Computed values

At the DD-RSH-CAM level, Li$_{5}$NBr$_{2}$ (space group Immm) (ε$_{biax}$ = +3% in the (001) plane) shows a calculated minimum vertical band gap of 4.347 eV.
At the HSE06+BSE level, the calcium zinc oxide CaZn$_{2}$O$_{3}$ (space group Immm) (at 20 GPa) shows a refractive index n at 589 nm with electron-hole interaction of 2.054.
According to HSE06+D3, Ga$_{2}$In$_{4}$Te$_{3}$Se$_{3}$ (space group P3m1) (ε$_{biax}$ = +1.2% in the (0001) plane) has a calculated energy band gap of 0.77 eV.
According to HSE06, HfFe$_{2}$ intermetallic (space group Fd-3m) (tetrahedral magnetic structure) has a largest local magnetic moment (spin contribution) of 2.599 μ_B.
According to LDA, MgTiFe$_{4}$ intermetallic (space group F-43m) has a mean density of states in a window of roughly ±0.2 eV centred on E$_{F}$ of 0.778 states/eV per atom, a spin polarization near E$_{F}$ of 2.89 %, a Voigt–Reuss–Hill shear modulus of 99.71 GPa, a Young's modulus E in the Hill approximation of 255.4 GPa, an elastic stiffness constant C$_{11}$ of 301.7 GPa and an elastic stiffness constant C$_{12}$ of 140.5 GPa.
At the PBEsol level, Zn$_{2}$KBO$_{3}$F$_{2}$ (space group R32) shows a theoretical density of 3.078 g cm⁻³, an average distance from each atom to its closest neighbor of 1.772 Å, a cell parameter a of 4.918 Å and a mean distance between the zinc site and the 4 closest atoms of 1.927 Å.
According to PBEsol+SOC, NbMo intermetallic (space group Imm2) (remark: doubtful: it includes the strain energy of another functional's geometry) has a ΔE$_{f}$ of -0.10 eV/atom.
At the DD-r2SCANH level, C5N4 (space group R3c) (at 2 GPa) shows a calculated minimum vertical band gap of 9.239 eV.
At the PBEsol level, the cesium cadmium zinc germanide Cs$_{4}$CdZnGe$_{2}$ (space group C2/m) (remark: doubtful: the gap is so narrow that the bands may be inverted) shows a m$_{e}$* of 0.38 m0.
According to SevenNet-0 (machine-learned potential), CoCu intermetallic (space group R-3m) (at 10 GPa) has an average volume per atom of 10.8 Å3/atom.
According to SevenNet-0 (machine-learned potential), Pb$_{7}$STe$_{6}$ (space group C2/m) (+1% (001) biaxial strain, out-of-plane dimension fixed) has an E$_{strained}$ − E$_{unstrained}$ of 1.954 meV/atom and a mean biaxial stress (tension positive) of 0.895 GPa.
At the vdW-DF2 level, Cd6SSeTe4 (space group Cm) shows a ΔE$_{f}$ of -0.43 eV/atom.
According to RS-DDH, Ga$_{2}$ZnS$_{2}$TeSe (space group P1) (+0.8% [001] uniaxial strain) has a strong optical absorption onset E$_{onset}$ at 10 μm⁻¹ of 3.162 eV, a 589 nm reflectivity of 22.32 %, a refractive index at 589 nm of 2.791, an imaginary part of the refractive index at 589 nm of 0.000, a refractive index at 193 nm of 2.459 and an imaginary part of the refractive index at 193 nm of 2.104.
At the r2SCAN level, TiCoIrAl (space group P4222) (on the lattice of TiCoNiAl) shows a bulk modulus K of 290 GPa.
At the PET-OMAD-S (machine-learned potential) level, BiYO$_{2}$Se (space group Cmcm) (ε$_{biax}$ = -1.2% in the (100) plane) shows an average volume per atom of 17.2 Å3/atom.
According to MS1, CsIBr$_{6}$ (space group R-3) has an average volume per atom of 40.1 Å3/atom.
According to HSE06, In5Ga3Se8 (space group Pm) (on the lattice of In5Ga3S8) has a calculated minimum vertical band gap of 1.734 eV and a hole effective mass (harmonic mean over directions) of 1.222 m0.
At the WC level, CdZrN2 (space group I41/amd) shows a bulk modulus K of 189 GPa.
According to evGW0@r2SCAN, MgCa$_{5}$Te$_{5}$S (space group Cm) (ε$_{biax}$ = -0.75% in the (100) plane) has a calculated energy band gap of 3.11 eV.
According to PBEsol, the lithium silver indium selenide LiAgIn$_{2}$Se$_{4}$ (space group I-4) has a bulk modulus K of 41 GPa.
At the PBEsol level, the barium strontium bismuth oxide BaSrBi$_{2}$O$_{6}$ (space group Cm) shows an average volume per atom of 16.0 Å3/atom.
At the PBEsol level, Co$_{3}$Au$_{2}$AgPb$_{2}$ intermetallic (space group Amm2) shows an average volume per atom of 17.6 Å3/atom.
According to MS1, magnesium germanium phosphide (MgGeP$_{2}$) (space group I-42d) has an average volume per atom of 22.1 Å3/atom.
According to PBEsol, Sn3HfO8 (space group C222) has a Voigt–Reuss–Hill shear modulus of 47.48 GPa, a Young's modulus E in the Hill approximation of 129.8 GPa, a Poisson's ratio from the Hill-averaged bulk and shear moduli of 0.367, a v$_{L}$ (polycrystal) of 5.833 km/s and a polycrystalline shear wave velocity of 2.677 km/s.
According to HSE06, the titanium tin oxide TiSnO$_{4}$ (space group I-4m2) has a theoretical density of 5.089 g cm⁻³, an average distance from each atom to its closest neighbor of 1.979 Å, a cell parameter a of 3.840 Å, a c of 10.21 Å and a mean distance between the tin site and the 6 closest atoms of 2.040 Å.
According to PET-OMat-S (machine-learned potential), the zirconium palladium antimonide ZrPd$_{2}$Sb (space group P6$_{3}$/mmc) (same cell size and shape as ZrNi$_{2}$Sb) has a bulk modulus K of 298 GPa.
At the GW (G0W0@HSE06) level, MgZrSi2O7 (space group C2) shows a calculated energy band gap of 7.63 eV.
At the HSE06 level, BaPb5 (space group P6/mmm) shows an average volume per atom of 33.2 Å3/atom.
According to PET-MAD-S 1.6 (machine-learned potential), Nb$_{3}$Ru$_{4}$Al intermetallic (space group R-3m) has a lowest zone-centre optic mode frequency (negative when imaginary) of 116.7 1/cm.
According to EV93, Fe3Co4Sn2 (space group P-3m1) has a magnetic moment per atom of 1.51 μB per atom.
According to PBEsol+DMFT, V$_{2}$Cr$_{2}$Al$_{5}$ intermetallic (space group Immm) (ε$_{biax}$ = +1% in the (001) plane) has a maximum dynamically screened moment of a d shell in the paramagnetic state of 1.230 μ_B, a highest instantaneous on-site magnetic moment of the d electrons of 2.380 μ_B and a ratio of the quasiparticle effective mass to the band mass of 1.994.
At the PBEsol level, Al$_{2}$K$_{2}$IBr$_{5}$ (space group P1) (same cell size and shape as K$_{2}$In$_{2}$IBr$_{5}$) shows a calculated minimum vertical band gap of 1.766 eV.